Q: What does r2SCAN meta-GGA give for LaMnOSe2 in C2/m?
A: The partial DOS of La 5d states at E_F per eV and La atom is 0.059, the partial DOS of La 4f states at E_F per eV and La atom is 0.029, the partial DOS of Mn 3d states at E_F per eV and Mn atom is 0.44, the partial DOS of O 2p states at E_F per eV and O atom is 0.15 and the partial DOS of Se 4p states at E_F per eV and Se atom is 0.28.

Task: estimate the r2SCAN meta-GGA result for Cs₃Cd₄F₁₂ in Im3̄m.
Answer: partial DOS of Cd 4d states at E_F per eV and Cd atom 0.37 and partial DOS of F 2p states at E_F per eV and F atom 0.39

Task: estimate the r2SCAN meta-GGA result for ZrGeSb in P4/nmm.
Answer: partial DOS of Zr 4d states at E_F per eV and Zr atom 0.52, partial DOS of Ge 4s states at E_F per eV and Ge atom 0.017, partial DOS of Ge 4p states at E_F per eV and Ge atom 0.15, partial DOS of Sb 5s states at E_F per eV and Sb atom 0.010 and partial DOS of Sb 5p states at E_F per eV and Sb atom 0.22

Task: estimate the r2SCAN meta-GGA result for Ti₃CSb in Cmcm.
Answer: partial DOS of Ti 3d states at E_F per eV and Ti atom 0.82, partial DOS of C 2p states at E_F per eV and C atom 0.047, partial DOS of Sb 5s states at E_F per eV and Sb atom 0.007 and partial DOS of Sb 5p states at E_F per eV and Sb atom 0.14

Task: estimate the r2SCAN meta-GGA result for La₆RhIn₃ in Pnnm.
Answer: partial DOS of La 5d states at E_F per eV and La atom 0.79, partial DOS of La 4f states at E_F per eV and La atom 0.11, partial DOS of Rh 4d states at E_F per eV and Rh atom 0.21, partial DOS of In 5s states at E_F per eV and In atom 0.018 and partial DOS of In 5p states at E_F per eV and In atom 0.56

Task: estimate the r2SCAN meta-GGA result for Sr₂Pd₅Zn₅ in Pmmm.
Answer: partial DOS of Sr 4d states at E_F per eV and Sr atom 0.43, partial DOS of Pd 4d states at E_F per eV and Pd atom 0.14 and partial DOS of Zn 3d states at E_F per eV and Zn atom 0.008

Task: estimate the r2SCAN meta-GGA result for YFeGa4 in P21/m.
Answer: partial DOS of Y 4d states at E_F per eV and Y atom 0.29, partial DOS of Fe 3d states at E_F per eV and Fe atom 0.73, partial DOS of Ga 4s states at E_F per eV and Ga atom 0.041 and partial DOS of Ga 4p states at E_F per eV and Ga atom 0.15

Task: estimate the r2SCAN meta-GGA result for ScZrIn in P6₃/mmc.
Answer: partial DOS of Sc 3d states at E_F per eV and Sc atom 0.39, partial DOS of Zr 4d states at E_F per eV and Zr atom 0.57, partial DOS of In 5s states at E_F per eV and In atom 0.005 and partial DOS of In 5p states at E_F per eV and In atom 0.17

Task: estimate the r2SCAN meta-GGA result for Ba₃Pd₂In₃ in Cmcm.
Answer: partial DOS of Ba 5d states at E_F per eV and Ba atom 0.60, partial DOS of Pd 4d states at E_F per eV and Pd atom 0.21, partial DOS of In 5s states at E_F per eV and In atom 0.047 and partial DOS of In 5p states at E_F per eV and In atom 0.86

Task: estimate the r2SCAN meta-GGA result for Np₃Rh₄P₄ in Immm.
Answer: partial DOS of Np 6d states at E_F per eV and Np atom 0.33, partial DOS of Np 5f states at E_F per eV and Np atom 0.74, partial DOS of Rh 4d states at E_F per eV and Rh atom 0.42 and partial DOS of P 3p states at E_F per eV and P atom 0.19

Task: estimate the r2SCAN meta-GGA result for PrZn₁₁ in I4₁/amd.
Answer: partial DOS of Pr 5d states at E_F per eV and Pr atom 0.77 and partial DOS of Zn 3d states at E_F per eV and Zn atom 0.006

Task: estimate the r2SCAN meta-GGA result for MgZrAu₂ in P4/mmm.
Answer: partial DOS of Zr 4d states at E_F per eV and Zr atom 1.00 and partial DOS of Au 5d states at E_F per eV and Au atom 0.090

Q: What does r2SCAN meta-GGA give for Sc4MgGa3 in R-3m?
A: The partial DOS of Sc 3d states at E_F per eV and Sc atom is 0.81, the partial DOS of Ga 4s states at E_F per eV and Ga atom is 0.015 and the partial DOS of Ga 4p states at E_F per eV and Ga atom is 0.16.

Task: estimate the r2SCAN meta-GGA result for Ca2Cu3Al5 in Ibam.
Answer: partial DOS of Ca 3d states at E_F per eV and Ca atom 0.38, partial DOS of Cu 3d states at E_F per eV and Cu atom 0.086 and partial DOS of Al 3p states at E_F per eV and Al atom 0.41

Q: What does r2SCAN meta-GGA give for Ag₃Au₄Ga in Immm?
A: The partial DOS of Ag 4d states at E_F per eV and Ag atom is 0.045, the partial DOS of Au 5d states at E_F per eV and Au atom is 0.085, the partial DOS of Ga 4s states at E_F per eV and Ga atom is 0.10 and the partial DOS of Ga 4p states at E_F per eV and Ga atom is 0.46.

Q: What does r2SCAN+rVV10 give for Ho₅CoSb₂ in Pnma?
A: The partial DOS of Ho 5d states at E_F per eV and Ho atom is 0.64, the partial DOS of Co 3d states at E_F per eV and Co atom is 0.30, the partial DOS of Sb 5s states at E_F per eV and Sb atom is 0.006 and the partial DOS of Sb 5p states at E_F per eV and Sb atom is 0.088.

Task: estimate the r2SCAN+rVV10 result for PdPtSb₆ in C2/m.
Answer: partial DOS of Pd 4d states at E_F per eV and Pd atom 0.50, partial DOS of Pt 5d states at E_F per eV and Pt atom 0.45, partial DOS of Sb 5s states at E_F per eV and Sb atom 0.13 and partial DOS of Sb 5p states at E_F per eV and Sb atom 0.46

Task: estimate the r2SCAN+rVV10 result for Ag₃ReBr₆Cl₂ in C2/m.
Answer: partial DOS of Ag 4d states at E_F per eV and Ag atom 0.42, partial DOS of Re 5d states at E_F per eV and Re atom 0.65, partial DOS of Br 4p states at E_F per eV and Br atom 0.25 and partial DOS of Cl 3p states at E_F per eV and Cl atom 0.50

Task: estimate the r2SCAN meta-GGA result for TiNb₄Rh₅ in P4/mmm.
Answer: partial DOS of Ti 3d states at E_F per eV and Ti atom 0.73, partial DOS of Nb 4d states at E_F per eV and Nb atom 0.96 and partial DOS of Rh 4d states at E_F per eV and Rh atom 0.39

Q: What does r2SCAN+rVV10 give for CuInSe2 in P-4m2?
A: The partial DOS of Cu 3d states at E_F per eV and Cu atom is 0.005, the partial DOS of In 5s states at E_F per eV and In atom is 0.00, the partial DOS of In 5p states at E_F per eV and In atom is 0.00 and the partial DOS of Se 4p states at E_F per eV and Se atom is 0.003.

Task: estimate the r2SCAN meta-GGA result for SrLa4Pt4 in I4/m.
Answer: partial DOS of Sr 4d states at E_F per eV and Sr atom 0.48, partial DOS of La 5d states at E_F per eV and La atom 0.75, partial DOS of La 4f states at E_F per eV and La atom 0.097 and partial DOS of Pt 5d states at E_F per eV and Pt atom 0.064

Task: estimate the r2SCAN meta-GGA result for Y₈CSe₃S₄ in R3̄m.
Answer: partial DOS of Y 4d states at E_F per eV and Y atom 0.68, partial DOS of C 2p states at E_F per eV and C atom 0.078, partial DOS of Se 4p states at E_F per eV and Se atom 0.078 and partial DOS of S 3p states at E_F per eV and S atom 0.073

Q: What does r2SCAN meta-GGA give for MgCu5Al2 in P4/mmm?
A: The partial DOS of Cu 3d states at E_F per eV and Cu atom is 0.079 and the partial DOS of Al 3p states at E_F per eV and Al atom is 0.40.

Q: What does r2SCAN meta-GGA give for Ta2NiGe in P21/m?
A: The partial DOS of Ta 5d states at E_F per eV and Ta atom is 0.83, the partial DOS of Ni 3d states at E_F per eV and Ni atom is 0.84, the partial DOS of Ge 4s states at E_F per eV and Ge atom is 0.008 and the partial DOS of Ge 4p states at E_F per eV and Ge atom is 0.15.